Formula; Symmetry; System; Method; Remark; Result
BiGa₂CoLa; P4/mmm; -; PET-OMat-S (machine-learned potential); -; E_f -0.42 eV/atom
VCa₂O₃; P-3m1; -; RPA@r2SCAN; not the ground state; E_f -2.78 eV/atom
GaPdZr; P6₃/mmc; -; PET-OMAD-S (machine-learned potential); -; atomic volume 16.6 Å^3/atom
MgAgCaSr; P-1; superlattice with 2/2 periodicity; r2SCAN meta-GGA; -; atomic volume 32.7 Å^3/atom
CrMnTi₄; Cmme; superlattice with 2/2 periodicity; r2SCAN+SOC; -; magnetic moment per atom 0.31 μB/atom
Ga₂AlIr₂YLa; Cm; superlattice with 1/1 periodicity; HSE12s; -; average DOS within approximately ±0.4 eV of the Fermi level 0.422 states/eV per atom
ordered Hf₀.₅Ti₀.₅Br₃; P-31m; -; EV93; -; average DOS within approximately ±0.4 eV of the Fermi level 0.460 states/eV per atom
AuTiGeSi; P4/nmm; -; revTPSS; -; atomic volume 15.8 Å^3/atom
HgAsP; I2₁2₁2₁; -; r2SCAN meta-GGA; -; E_f 0.05 eV/atom
ordered Ba₀.₂₅Sr₀.₅Ca₀.₂₅Ir; Pm; superlattice with 1/1 periodicity; PET-OMAD-S (machine-learned potential); -; atomic volume 27.0 Å^3/atom
RuFeP₂; Imm2; -; HSE06 hybrid DFT; doubtful: it relaxed to a cell whose proportions differ from the given one's by over 8%; E_f -0.09 eV/atom
AlTiB₄; P6/mmm; superlattice with 1/1 periodicity; AM05; -; atomic volume 8.4 Å^3/atom
RuVTa₂; P4/mmm; -; r2SCAN meta-GGA; -; atomic volume 15.6 Å^3/atom
Al₂CuRuCo; Pmn2₁; superlattice with 2/2 periodicity; HSE06 hybrid DFT; -; "average DOS within approximately ±0.4 eV of the Fermi level 0.260 states/eV per atom; spin polarization near the Fermi level -11.61 %; highest spin moment of any atom 1.738 μB"
USbAsO₆; C2/m; superlattice with 2/2 periodicity; r2SCAN+D3(BJ); -; "mean separation ⟨d⟩ between antimony and its 4 closest neighbors 2.079 angstrom; mean separation ⟨d⟩ between arsenic and its 4 closest neighbors 1.947 angstrom"
LaSrNO; R3m; -; HSE06 hybrid DFT; -; calculated electronic band gap 2.68 eV